Task: estimate the ωB97X-D3(BJ) result for gaseous TiCl2Br2 (name: dibromodichlorotitanium).
Answer: q_Hirshfeld(Ti) 0.36 e, Hirshfeld charge q(Cl) per atom -0.10 e and Hirshfeld charge q(Br) per atom -0.07 e

Q: What does ωB97X-D3(BJ) give for gaseous Ti(NH2)(NMe2) (name: amido(dimethylamido)titanium) (remark: a structure keeps a stray imaginary mode)?
A: The q_Hirshfeld(Ti) is 0.37 e, the net charge on the amido ligand from Hirshfeld population analysis is -0.22 e, the sum of Hirshfeld atomic charges in the dimethylamido ligand is -0.14 e, the Ti Hirshfeld spin population is 1.91, the Hirshfeld spin population of the amido group is 0.02 and the NMe2 Hirshfeld spin population is 0.07.